Computed values

- Ag2Cr2SnS6 (C2/m), (010) surface, 10.7 Å film: r²SCAN mean distance to the closest neighbouring atom 2.355 Å, extent of the slab's atomic coordinates along the surface normal 9.205 Å, minimum atomic pair distance r_min 2.274 Å
- Y2IrNi (Amm2), (010) face, thickness t = 7.7 Å: r2SCAN+rVV10 electron work function 3.3 eV
- Ca2NiWO6 (P21/c), (010) surface, 11.0 Å film: HSEsol calculated energy gap 3.2 eV
- Cd5S2SeTe2 (Cm), (010) face, thickness t = 8.7 Å: Stillinger-Weber (force field) surface formation energy 0.7 J/m²
- HfNb2Ge (Cmcm), (001) face, thickness t = 8.1 Å: r²SCAN surface formation energy 2.3 J/m²
- Si2GeSn (Fmm2): r²SCAN cell volume per atom 25 Å³ per atom
- ZrSn3S7Se (Pm), neutral S vacancy (site 6 of 7), 36-atom host supercell: r²SCAN calculated maximum bandgap in the neighbourhood of the Fermi energy 0.783 eV, calculated occupied-unoccupied gap 0.783 eV
- BaMgPdAl (R3m): mBEEF density of electronic states g(E) within roughly 0.2 eV on either side of the Fermi level 0.709 states/eV per atom, average Fermi velocity 4.620 10⁵ m/s
- ScPdP (Pnma), (001) face, thickness t = 7.4 Å: LDA electron work function 3.0 eV
- Mn3Fe, (0001) film, about 12 Å thick ({0001} on the underlying hexagonal axes), with Co for the outermost Fe: HSE06 electron work function 4.8 eV
- TaV4S8 (C2/m): AM05 magnetic moment 0.3 μ_B/atom
- PdAu4Ag3 (I4/mmm): EAM (force field) c44 51.44 GPa, Poisson's ratio (Voigt–Reuss–Hill average) 0.388, polycrystalline P-wave velocity 3.564 km/s, vt (polycrystal) 1.522 km/s, Debye temperature from elastic wave velocities 201.2 K
- Ti2NbPd9 (P4/mmm), neutral Pd vacancy (site 4 of 4), 48-atom cell, from the pure elements: r2SCAN+SOC (remark: doubtful: it includes the strain energy of another functional's geometry) formation enthalpy 2.1 eV
- CsLuTe2 (P6_3/mmc): PBEsol Debye temperature from elastic wave velocities 167.4 K
- Ir3B2 (Fdd2), (010) face, thickness t = 12.0 Å: HSE06 electron work function 5.2 eV
- Au3Ag2 (P4/m), neutral Ag self-interstitial, 30-atom host supercell: PBEsol density of electronic states g(E) within roughly 0.4 eV on either side of the Fermi level 0.252 states/eV per atom
- MgLaNO (Pca2_1): r2SCANh calculated maximum bandgap in the neighbourhood of the Fermi energy 2.481 eV, calculated occupied-unoccupied gap 2.481 eV
- GeSi2 (Fmmm): r²SCAN calculated maximum bandgap in the neighbourhood of the Fermi energy 0.290 eV, calculated occupied-unoccupied gap 0.290 eV
- WPt4 (I4/m), (110) face, thickness t = 13.2 Å: MGGAC density of electronic states g(E) within roughly 0.2 eV on either side of the Fermi level 0.727 states/eV per atom
- Co2NiAl5 (I4mm), (100) surface, 5.9 Å film: v2-sregTM electron work function 4.6 eV
- Mg2CdZnTe4 (Cm), Sb substituting for Te (next to 2 Cd, 1 Mg and 1 Zn), 1 in 16: optPBE-vdW calculated maximum bandgap in the neighbourhood of the Fermi energy 1.092 eV, calculated occupied-unoccupied gap 0.000 eV
- NaLiSiH6 (P312), neutral Na on the Li site, 72-atom host supercell: evGW@r2SCAN calculated maximum bandgap in the neighbourhood of the Fermi energy 5.692 eV, calculated occupied-unoccupied gap 5.692 eV
- Cu3AsS4 (Pmn2_1), Ni on the As site, 1/4 substitution: HSE06 calculated occupied-unoccupied gap 0.000 eV
- Cd4S3Se (P3m1), neutral Cd vacancy (site 2 of 4), pure-element reservoirs, 32-atom supercell: PBEsol formation enthalpy 3.3 eV
- Ti2GeO6 (P4_2/mnm): SevenNet-0+D3(BJ) (machine-learned potential) compression modulus 206 GPa
- rutile vanadium dioxide, W on the vanadium site, x_W = 25%: HSEsol net μ_spin per cell 5 μB, maximum site-projected spin moment 1.794 μB
- VCr7 (I4/mmm), (100) face, thickness t = 4.0 Å: r²SCAN surface formation energy 3.4 J/m²
- LaInZnTe3 (P21/m): vdW-DF2 CBM effective mass 0.20 m₀
- ZrAgAl (P-62m), (10-10) surface, 11.7 Å film: PBEsol density of electronic states g(E) within roughly 0.2 eV on either side of the Fermi level 0.813 states/eV per atom
- Mo5B2As (I4/mcm): r²SCAN compression modulus 270 GPa
- BaCuBiTe3 (P2_1/m), (010) face, thickness t = 4.4 Å: PBEsol calculated energy gap 1.1 eV
- HgZn2Te3 (Cm), Bi on the Te site (site 1 of 6), 1/18 substitution: MACE-MPA-0 (machine-learned potential) substitution energy 1.3 eV